rev-vdW-DF2 gives orthorhombic lanthanum iron aluminum oxide (La2FeAlO6) (Pmmm, No. 47) a formation energy from the elements of -3.09 eV/atom.
DFT (LDA) predicts that trigonal indium scandium aluminum nitride (InSc3Al2N6) (P3m1, No. 156) (remark: doubtful: it includes the strain energy of another functional's geometry) has a formation energy from the elements of -1.47 eV/atom.
SevenNet-l3i5 (machine-learned potential) gives rhombohedral Li2NbAsO6 (R-3, No. 148) a formation energy from the elements of -1.95 eV/atom.
DFT-PBE gives Ag2ZnSnO4 (P-3m1) a formation energy from the elements of -0.75 eV/atom.
PET-OMat-S (machine-learned potential) gives trigonal niobium tantalum nitride (NbTaN2) (P-3m1, No. 164) a formation energy from the elements of -0.96 eV/atom.
MACE-MPA-0 (machine-learned potential) predicts that orthorhombic zirconium(IV) silicate (ZrSiO4) (Fmmm, No. 69) has a formation energy from the elements of -3.06 eV/atom. When ZrSiO4 (zircon, I41/amd) is measured, the formation enthalpy is -2023.8 kJ/mol, or -3.4959 eV/atom (298 K).
DFT-PBE predicts that monoclinic hafnium zirconium chloride (HfZrCl8) (P2, No. 3) (remark: doubtful: it includes the strain energy of another functional's geometry) has a formation energy from the elements of -1.88 eV/atom.
rSCAN predicts that In3Al2BAs6 (Cm) (remark: doubtful: it includes the strain energy of another functional's geometry) has a formation energy from the elements of -0.26 eV/atom.